Simulation summary

At the r2SCAN meta-GGA level, Be2Ir3Ni (No. 63) shows a net spin moment of 0.00 μ_B/atom.

At the r2SCAN+rVV10 level, ordered BaZr0.5Ti0.5S3 (No. 79) shows a net spin moment of 0.00 μ_B/atom.

At the r2SCAN+rVV10 level, CuPbSF (No. 129) shows a net spin moment of 0.00 μ_B/atom.

According to r2SCAN+rVV10, NbP2H (No. 194) has a net spin moment of 0.00 μ_B/atom.